Calculated properties

Formula & Symmetry & System & Theory & DOS within ~0.4 eV of E$_{F}$ [states/eV per atom] & Spin polarization P close to the Fermi level [%] & net μ$_{spin}$ per cell [μB] & Highest spin moment of any atom [μB] \\
\hline
La4Ni3O8 & I4/mmm & Sb substituting for Ni (site 2 of 2), 1 in 6 & r²SCAN & 0.129 & -21.22 & 3.423 & 1.011 \\